DFT results

[DFT-r2SCAN] Cu3NbSe3Te (R3m), neutral Se vacancy (V_{Se}), 32-atom cell, from the pure elements: defect formation enthalpy ΔH_f = 4.09 eV